r2SCAN+rVV10 predicts that Ba2CeCu2Te5 (No. 12) has a Fermi-level DOS including spin-orbit effects of 0.70 per eV per atom. DFT-r2SCAN gives GaIrNi2 (No. 123) a Fermi-level DOS including spin-orbit effects of 0.69 per eV per atom. DFT-r2SCAN gives AlFe2La2 (No. 127) an absorptive part of the interband relative permittivity at 3 eV of 14 and an absorptive part of the interband relative permittivity at 5 eV of 5.1. DFT-r2SCAN gives Ca2Pd8PtSr (No. 166) a plasma energy ħω_p of 2.97 eV, a Fermi-surface rms average of v_F of 3.00 ×10⁵ m/s, a λ × ρ_0 of 19.2 ×10⁻¹⁶ Ω m², a min. plasma freq. of 2.28 eV, a maximum plasma frequency of 3.26 eV and a ρ_0λ along the best axis of 15.6 ×10⁻¹⁶ Ω m².